First-principles data

Formula  Symmetry  Case  Functional  50% quantile of the κ_L-weighted phonon frequency distribution [cm⁻¹]  90% quantile of the κ_L-weighted phonon frequency distribution [cm⁻¹]
tetragonal BaBe2N2  I4/mcm  at 600 K  r²SCAN  313  547
InTaO4  C2/m  at 300 K  r²SCAN  55  212
perovskite neodymium manganite  -  at 600 K  r2SCAN+U  69  372
tetragonal Rb2CdCl2F2  I4/mmm  at 300 K  r2SCAN+rVV10  37  101
orthorhombic Y2TeSe2  Immm  at 300 K  r2SCAN+rVV10  56  131
tetragonal AgCu2PS4  I-42m  at 300 K  r²SCAN  42  92
tetragonal Rb2V3O8  P4bm  at 300 K  r2SCAN+U  152  374
NaCl-type gallium monotelluride  -  at 300 K  r²SCAN  72  100
tetragonal BiCrGeO6  P4_2nm  at 300 K  r2SCAN+U  73  162
monoclinic La13Gd3O24  C2  at 300 K  r²SCAN  46  96
ThTe3  P21/m  at 300 K  r2SCAN+rVV10  28  66
tetragonal lithium nitride hydride (Li4NH)  I4_1/a  at 300 K  r²SCAN  105  282